Simulation summary

At the HSE06 level, interstitial Ge near the interface of HfO2/SiO2 on Si0.75Ge0.25(001) strained to Si (7.0 Å into the Si0.75Ge0.25 from interface 4, the lower (001) face of Si0.75Ge0.25 against SiO2, bonded to 2 Ge + 4 Si at charge +2, bonded to 3 Si at charge -2) (remark: one site in one model; this method missed its lab check) shows an isotropic Si-29 hyperfine coupling constant of the atom with the largest spin density, charge state +1 of -74.2 MHz.
At the HSE06 level, interstitial H near the interface of SiO2 on 4H-SiC(11-20) (0.1 Å into the amorphous SiO2 from interface 1, bonded to 1 C at charge +1, bonded to 2 Si at charge -1) (remark: one site in one model; this method missed its lab check) shows an isotropic Si-29 hyperfine coupling constant of the atom with the largest spin density, charge state 0 of -1195.9 MHz.
At the HSE06 level, a missing O atom near the interface of noncrystalline SiO2 with the β-Ga2O3(-201) surface (3.0 Å into the amorphous SiO2 from interface 1, at a site bonded to 2 Si) (remark: one site in one model; this method missed its lab check) shows an isotropic Si-29 hyperfine coupling constant of the atom with the largest spin density, charge state +1 of -461.0 MHz.
At the HSE06 level, a vacant Si site near the SiO2/Si(001) interface (structural model 3) (4.9 Å into the Si from interface 1, at a site bonded to 4 Si) (remark: one site in one model; this method missed its lab check) shows an isotropic Si-29 hyperfine coupling constant of the atom with the largest spin density, charge state +1 of -264.9 MHz.
At the HSE06 level, a Si vacancy near the interface of HfO2/SiO2 on Si(001) (1.7 Å into the Si from interface 1, the upper (001) face of Si against SiO2, at a site bonded to 4 Si) (remark: one site in one model; this method missed its lab check) shows an isotropic Si-29 hyperfine coupling constant of the atom with the largest spin density, charge state -1 of -446.5 MHz.
At the HSE06 level, interstitial H near the Si(001)/HfO2 interface (7.9 Å into the Si from interface 2, the lower (001) face of Si against HfO2, bonded to 2 Si at charge +1, bonded to 1 Si at charge -1) (remark: one site in one model; this method missed its lab check) shows an isotropic Si-29 hyperfine coupling constant of the atom with the largest spin density, charge state 0 of -141.0 MHz.
According to HSE06, interstitial O near the interface of ZrO2/SiO2 on Si(001) (0.9 Å into the amorphous SiO2 from interface 1, the upper (001) face of Si against SiO2, bonded to 2 Si at charge +1, bonded to 2 Si at charge -2) (remark: one site in one model; its rebonding leaves an atom further out short of a bond; the defect moves or rebonds away from this site; this method missed its lab check) has an isotropic Si-29 hyperfine coupling constant of the atom with the largest spin density, charge state -1 of -266.6 MHz.